Computed values

Calculations on one Ne atom in amorphous TiO2 (at one cell's lowest site, centred 2.27 Å from the nearest atom of the undisturbed glass, closest contact Ne to O 2.43 Å, at rest) with r2SCAN+rVV10 (remark: a learned potential made the glass) yield a Bader charge of Ne of -0.04 e, a largest displacement of an atom of the glass of 0.18 Å and a strain energy of the glass of 0.07 eV.